Computed values

HSE predicts that Ag$_2$Na$_4$ORb$_2$S$_3$ (Pm) has a conduction-band effective mass of 0.52 mₑ.